Simulation summary

HSE06 gives ordered Sn0.5Ge3.5C (I-4m2) ((100) biaxial strain, ε_∥ = +2%, ε_⊥ = 0) (remark: doubtful) an electronic density of states near the Fermi level (within about 0.2 eV) of 0.143 states/eV per atom.
PBEsol gives Fe3PdP (Pm-3m) an electronic density of states near the Fermi level (within about 0.2 eV) of 1.141 states/eV per atom, an electron spin polarization in an energy window around E_F of -67.46 %, an elastic stiffness coefficient c11 of 291.8 GPa, an elastic stiffness coefficient c12 of 60.21 GPa, an elastic stiffness coefficient c44 of -1.90 GPa and a largest atomic spin magnetic moment of 2.260 μB.